Computed values

Formula  Space group  Case  Functional  net spin magnetic moment per cell [Bohr magnetons]  Largest single-site spin moment (m_max) [Bohr magnetons]
beta-Sr2SiO4  P21/c, monoclinic  magnesium substitutional on silicon (Mg_{Si}), 1 in 4  PBEsol  2  0.512